First-principles data

At the r2SCAN+rVV10 level, beta-As2Te3 (R-3m) shows a net moment of 0.00 μB/atom.
At the hybrid DFT (HSE06) level, the manganese niobium oxide Mn3NbO8 (Immm, orthorhombic) shows an energy of formation of -1.98 eV/atom.
At the DFT (r2SCAN) level, the calcium iron nickel hydride Ca2FeNiH6 (Fm-3m, cubic) shows a net moment of 0.00 μB/atom.
At the DFT (r2SCAN) level, ordered Hf0.5Zr0.5PtGe (001) (P-4m2, tetragonal) (remark: may be polar) shows a surface energy of 2.05 J/m2.
At the r2SCAN+rVV10 level, Ca2LaY5Te8 (P4/mmm) shows a bulk modulus of 61 GPa.
At the hybrid DFT (HSE06) level, Y3MgAs3Te (I-43m) (remark: without spin-orbit coupling) shows a calculated band gap of 0.19 eV.
At the hybrid DFT (HSE06) level, Ba5Au(PO4)3 (P63/m) (temperature: 300) shows a lattice thermal conductivity in HSE06 at 300 K in the best direction of 0.71 W/(m K), a mean lattice thermal conductivity with one isotope of each element at 300 K by the Boltzmann equation in HSE06 of 0.66 W/(m K), a share of the heat-carrying phonons' scattering that is by four-phonon collisions at 300 K by the Boltzmann equation in HSE06 of 15.9 %, a free path beyond which half of the heat is carried at 300 K by the Boltzmann equation in HSE06 of 14.3 nm, a lattice thermal conductivity along a at 300 K by the Boltzmann equation in HSE06 of 0.63 W/(m K) and a lattice thermal conductivity along b at 300 K by the Boltzmann equation in HSE06 of 0.63 W/(m K).
According to HSE06 with spin-orbit coupling where it matters, averaged at 300 K, over all directions, ZnSiAs2 (Pmc21, orthorhombic) (carriers: holes) has a mean hole mass in HSE06 of 0.32 mₑ.
According to DFT (PBEsol), the (310) surface of LiDy2Rh (Fm-3m) has a work function of 3.08 eV.
At the r2SCAN+rVV10 level, a (103)-oriented surface of cadmium gallium tin phosphide CdGa2SnP4 (I-42m, tetragonal) shows an ionization energy of 5.26 eV.
At the HSE06+D3 level, Sn2Sb2Se5 (P-3m1) shows a calculated least direct gap of 0.27 eV, a density of 6.27 g/cm³ and an energy above competing phases of 35 meV/atom.
According to hybrid DFT (HSE06), NaSrLaZn3O6 (P212121, orthorhombic) has a calculated least direct gap of 3.96 eV.
At the DFT (r2SCAN) level, intermetallic Pa3Tc2RuSn3 (P-62m, hexagonal) shows a shear modulus of 28 GPa and a Young's modulus of 79 GPa.
At the DFT (r2SCAN) level, the silver zinc aluminum selenide AgZn2AlSe4 (I-42m, tetragonal) shows a density of 5.10 g/cm³, an energy above competing phases of 10 meV/atom and a cohesive energy of 3.22 eV/atom.
At the r2SCAN+rVV10 level, the rubidium copper hafnium telluride RbCuHfTe3 (Cmcm, orthorhombic) shows a bulk modulus of 31 GPa.
At the DFT (r2SCAN) level, LaSiAs2P (101) (P21, monoclinic) shows a surface energy of 0.59 J/m2.
At the r2SCAN+U level, the thallium vanadium oxide Tl2VO3 (Pm, monoclinic) shows an energy of formation of -1.67 eV/atom.
At the DFT (r2SCAN) level, Zn2Ge3O8 (P4332) shows an energy of formation of -1.77 eV/atom.
Experimentally, Al2SiO5 (sillimanite, Pnma) has a thermal conductivity of 9.09 W/(m K) (polycrystal, 298 K). According to hybrid DFT (HSE06), Al2SiO5 (C2/c, monoclinic) (temperature: 300) has a lattice thermal conductivity along c at 300 K by the Boltzmann equation in HSE06 of 17.70 W/(m K).
According to DFT (r2SCAN), the tantalum silicide TaSi2 (Fddd, orthorhombic) has a net moment of 0.00 μB/atom.
According to DFT (r2SCAN), the vanadium iron copper germanide V3Fe5CuGe (R3m, rhombohedral) has an energy of formation of -0.01 eV/atom.
At the r2SCAN+rVV10 level, ordered Hg0.25Cd0.5Zn0.25Se (Pmn21, orthorhombic) shows a net moment of 0.00 μB/atom.
At the anisotropic Eliashberg theory in r2SCAN level, MoTc2Si (P4/mmm) (spin-orbit: if heavy) shows a superconducting temperature by anisotropic Eliashberg theory in r2SCAN, with any correction for spin-orbit coupling of 1.5 K.
At the DFT (r2SCAN) level, the (1-10) surface of HfZr2TiO8 (P-1) shows a surface energy of 1.30 J/m2.